First-principles data

Calculations on substitutional N on the O site complexed with substitutional Sr on the La site in rhombohedral lanthanum aluminium oxide (R$\bar{3}$c) with DFT (r2SCAN) (remark: the host may rearrange around N_O–Sr_La(+1); the host may rearrange around N_O(+2)) yield an association energy (energy released on pairing) for $\mathrm{N_{O}}^{2+}$ + $\mathrm{Sr_{La}}^{-}$ ⇌ ($\mathrm{N_{O}}$-$\mathrm{Sr_{La}}$)$^{+}$ of 0.43 eV.
With r2SCAN with HSE06 band edges, we obtain for H at an interstitial site in InHg$_2$CuS$_4$ (Pmn2$_1$) a (+/0) donor level above the valence band of 0.72 eV and a (+/0) donor level below the conduction band of 0.00 eV.